## tetragonal Ge2 In1 Nb1 O8 (space group I-4m2)
PET-OMat-S (machine-learned potential) results
volume: 11.9 Å³ per atom

## YAgGe (space group P63mc)
DFT-PBEsol results
volume: 20.4 Å³ per atom

## tetragonal Ag1 Al7 (space group P4/mmm)
PET-OMat-S (machine-learned potential) results
volume: 16.7 Å³ per atom

## orthorhombic B4 Ti3 Zn1 (space group Pmmm)
DFT-PBEsol results
volume: 9.9 Å³ per atom

## monoclinic tantalum diarsenide (space group C2/m)
DFT-PBEsol results
volume: 17.7 Å³ per atom

## Hg2Cu3S5 (space group R3m)
DFT-HSE06 results
volume: 20.4 Å³ per atom

## rhombohedral As1 S1 Sb3 Te5 (space group R3m)
rVV10 results
volume: 31.3 Å³ per atom

## rhombohedral Mo1 Te6 Ti1 Zr1 (space group R3)
BEEF-vdW results
volume: 29.2 Å³ per atom